Calculated properties

Within ωB97M-V//ωB97X-D3(BJ), gaseous Mo(acac)3⁻ (anion of: tris(acetylacetonato)molybdenum) (remark: spin-contaminated) is found to have a multiplicity of the electronic ground state of 3. gaseous RuH2Cl2 was studied in ωB97M-V//ωB97X-D3(BJ), where its ground-state spin multiplicity (2S+1) equals 3.